Simulation summary

hexagonal Y6PdIn2 (P-62m, no. 189), neutral In self-interstitial, 27-atom cell by DFT-r2SCAN -> largest displacement of a host atom 2.143 Å
T′-La2CuO4 (I4/mmm), Ca substituting for Cu, 1 in 5 by DFT-HSE06 (remark: doubtful: a missing or small moment may come from starting with too little spin, or none) -> density of electronic states g(E) within roughly 0.4 eV on either side of the Fermi level 0.051 states/eV per atom
AcMoGeO6 (P312), neutral Mo interstitial, 27-atom cell by DFT-r2SCAN -> density of electronic states g(E) within roughly 0.4 eV on either side of the Fermi level 0.275 states/eV per atom, spin polarization P close to the Fermi level 16.62 %, net spin magnetization integrated over the cell 6.161 μ_B, maximum local spin moment 1.489 μ_B
Ru3Ga2Al, (010) film, about 13 Å thick ({110} on the underlying cubic axes) by DFT-r2SCAN -> density of electronic states g(E) within roughly 0.2 eV on either side of the Fermi level 0.940 states/eV per atom
monoclinic MgV2O6 (magnesium metavanadate) (C2/m, no. 12), substitutional Sc impurity at the vanadium site, 1 in 6 by DD-r2SCANH (remark: doubtful) -> calculated maximum gap around the Fermi energy 3.793 eV
orthorhombic Zn2Mg2S3Se (Pmm2, no. 25) by PET-OMat-S (machine-learned potential) -> isotropic shear modulus μ (Hill approximation) 23.65 GPa, Young's modulus (Voigt–Reuss–Hill average) 62.45 GPa, Poisson's ratio (Voigt–Reuss–Hill average) 0.320, longitudinal sound velocity v_l (polycrystalline) 5.231 km/s, v_t (polycrystal) 2.689 km/s, θ_D^el 317.6 K
Heusler FeCo2Ge, substitutional Cr impurity at the Fe site, 1 in 8 by DFT-PBEsol -> ΔE_sub 0.08 eV
Cs2PtI6 (Fm-3m), neutral I vacancy, 36-atom cell by DFT (LDA) (remark: doubtful: the moment doesn't fit the electron count, so bands are partly filled on this k-mesh) -> net spin magnetization integrated over the cell 0.723 μ_B, maximum local spin moment 0.278 μ_B
V2PdAu5 (I4/mmm) by SevenNet-0 (machine-learned potential) -> atomic volume 16.9 A^3/atom
γ′-trinickel aluminide (Pm-3m, no. 221), substitutional Pb impurity at the Ni site, 16.7% Pb by SCAN+rVV10 -> density of electronic states g(E) within roughly 0.4 eV on either side of the Fermi level 0.569 states/eV per atom, net spin magnetization integrated over the cell 0.000 μ_B, maximum local spin moment 0.000 μ_B
FePd5Cu6 (Immm), (001) surface, 17.2 Å film by EAM (force field) -> surface energy σ 1.62 J/m^2
tetragonal BaNb4O6 (P4/mmm, no. 123), substitutional Sr impurity at the Ba site, 1 in 4 by SevenNet-l3i5 (machine-learned potential) -> ΔE_sub 0.17 eV
orthorhombic Zn3SSeTe (Imm2, no. 44) by HSEsol -> calculated energy band gap 1.91 eV
monoclinic La8AuZn2 (100) surface (C2/m, no. 12), 9.0 Å film by DFT-HSE06 -> calculated energy band gap 0.00 eV
orthorhombic Ru5CuAl6 (Immm, no. 71), neutral N interstitial, 24-atom cell, from the pure elements by DFT-HSE06 (remark: doubtful: it includes the strain energy of another functional's geometry) -> formation energy E_f 1.18 eV
monoclinic PtCu2Al (C2/m, no. 12) by DFT-r2SCAN -> atomic volume 13.1 A^3/atom